DFT results

Calculations on Zn3S2Se [P3m1] (at 3 GPa) with DFT-PBE yield a mean atomic volume of 21 A^3/atom.